First-principles data

InGaO<sub>3</sub> (R3c) by HSE06@PBE => computed largest energy gap near the Fermi level 3.292 eV, computed occupied-unoccupied gap 3.292 eV [measured: InGaO3 (β-Ga2O3 type, C2/m): band gap = 3.3 eV (approximate)]
TaGe<sub>2</sub> (P3<sub>2</sub>12), Al-on-Ge substitution (AlGe), 1 in 18 by PBEsol => substitution energy E<sub>sub</sub> -0.20 eV
defect chalcopyrite CdGa<sub>2</sub>Se<sub>4</sub> (I-4), Tl-on-Cd substitution (TlCd), 1 in 5 by PBEsol => lattice parameter a 5.790 Å, c-axis length 10.77 Å, mean distance between the dopant and its 4 nearest neighbours 2.823 Å, relative change in mean atomic volume 1.765 %
trigonal Se, neutral Cu interstitial (Cu<sub>i</sub>), 27-atom cell by r²SCAN+rVV10 => computed largest energy gap near the Fermi level 0.448 eV, computed occupied-unoccupied gap 0.000 eV [measured: undoped Se (P3121): band gap = 1.8 eV (298 K)]